Calculated properties

Compound, Symmetry, Theory, C44 [GPa], Polycrystalline Poisson's ratio ν (Hill average), Polycrystalline longitudinal elastic wave velocity v_l [km/s], Transverse acoustic velocity v_T in polycrystalline form [km/s], Debye characteristic temperature from elastic data [K]
trigonal CuNiAl, No. 156, PET-OMat-S (machine-learned potential), 58.23, 0.324, 5.561, 2.841, 407.1
cubic Sc2PdZn, No. 225, rev-vdW-DF2, 49.06, 0.322, 5.018, 2.571, 326.3